Simulation summary

When the aqueous equilibrium [Ru(H2O)6]³⁺ + C7H5O2⁻ ⇌ [Ru(C7H5O2)(H2O)5]²⁺ + H2O (ligand, in any protonation state: benzoate) is calculated with PBE0-D3(BJ)/SMD//B3LYP-D4 with no outer waters (remark: the same calculation in ωB97M-V/SMD missed its lab check; the method's mean absolute error on like measurements is 8.8 log units), the log10 of the complex formation constant at 25 °C is 16.9.
When an O atom (bonded to 3 In and 1 Ga; 3.51 Å from the defect) at interstitial H (charge +1; as a hydroxyl; nearest metals Ga at 2.5 Å, Zn at 2.6 Å, Zn at 2.7 Å, In at 2.7 Å and Zn at 3.1 Å) in amorphous InGaZnO4 is calculated with LAK on r²SCAN geometries (remark: such values missed their lab check; a learned potential made the glass), the ¹⁷O C_Q is -2.65 MHz.
When the reaction MoCl5 → MoCl4* + Cl* (with one of the surface's O pulled off it and onto the Mo in the product's settled form) on amorphous Ta₂O₅ film surface with an areal OH density of 4.7/nm² (A = 1.27 nm² per cell) is calculated with HSE06-D3(BJ)//r²SCAN+rVV10 (remark: not checked against measurements; one patch of a glass that a learned potential made; other bonds change too; the slab has a lower form), the E(adsorbed products) − E(separated reactants), with the surface annealed is -3.15 eV.
When Mg-doped polar orthorhombic ZrO₂ (Pca2₁) with Mg on 3.12% of cation sites and charge-compensating vacancies on 1.56% of O sites ((111) layer strained biaxially by +3%, random alloy modelled by a single Zr₃₁MgO₆₃ SQS, no domain walls, long axis as 1 and polarization direction as 3, fluorite taken as the nonpolar reference) is calculated with DFT-PBEsol (remark: not checked against measurements; the polar phase is strongly distorted), the stiffness matrix element C11 is 249 GPa, the stiffness matrix element C22 is 351 GPa, the stiffness matrix element C33 is 369 GPa, the stiffness matrix element C23 is 107 GPa, the stiffness matrix element C13 is 76 GPa and the stiffness matrix element C12 is 87 GPa.
We ran RPBE//r²SCAN+rVV10 on the etch step (*O)2SiF2 + H2O(g) → (*O)SiF2(OH) + *OH (H2O breaking the Si-O back bond) on a-SiO₂ with 4.1 F atoms/nm² (reacting Si: initial d(Si-F) = 1.56, 1.58 Å, d(Si-O) = 1.60, 1.61 Å, 1.61 Å bond broken, 1.45 nm² supercell) (remark: r2SCAN+rVV10 missed its lab check on barriers; one patch of a glass that a learned potential made; one site of one small amorphous model; the surface is metastable, as it has a lower form) and found that its E_act (adsorbed reactants → TS) is 1.06 eV, its TS energy relative to isolated reactants is 1.20 eV, its reverse activation energy is 0.93 eV and its largest energy rise from any state to a later one on the reaction profile (overall barrier) is 1.20 eV.
When (cyclopentadienyl)tris(dimethylamido)hafnium adsorbed on a full inhibitor layer of 2,2,6,6-tetramethyl-3,5-heptanedione (enol) (bound by Hthd + OH* → C11H19O2* + H2O; 1.7 per nm²) on amorphous HfO₂ film surface with an areal OH density of 6.7/nm² (A = 1.19 nm² per cell) is calculated with transition-state theory on HSE06-D3(BJ)//r²SCAN+rVV10 (remark: not checked against measurements; one patch of a glass that a learned potential made; with estimated vibrations), the Arrhenius desorption activation energy of the intact molecule at 250 °C is 0.67 eV, the log10 of the molecular desorption rate constant in s⁻¹ at 150 °C is 11.1 and the log10 of the molecular desorption rate constant in s⁻¹ at 250 °C is 12.6.
When the band of the antisymmetric Si-C stretch of CH3 bonded to Si (mixed with the rock of CH3 bonded to Si; 2 modes per cell) at the reacting site after the step N-H* + SiMe3(NMe2) → N-SiMe3* + HNMe2 on 2×1-reconstructed (100) face of silicon with each row consisting of identically oriented NH₂–Si–Si–H dimers (in-plane cell area of 1.2 nm²) is calculated with rev-vdW-DF2 (remark: the product may have lower forms), the intensity-weighted mean harmonic frequency is 673 cm^-1.
We ran DFT-r2SCAN on a Ga atom (bonded to 5 O; 3.77 Å from the defect) at an O vacancy holding one H (charge +1; as H on metal; the missing O was bonded to 1 In, 1 Ga and 2 Zn; nearest metals Ga at 1.7 Å, Zn at 2.1 Å, Zn at 2.3 Å, In at 2.8 Å and Ga at 3.5 Å) in a-In–Ga–Zn–O with cation ratio In:Ga:Zn = 1:3:2 (remark: such values missed their lab check; a learned potential made the glass) and found that its ⁷¹Ga QCC (C_Q) is -9.1 MHz and its EFG tensor asymmetry is 0.79.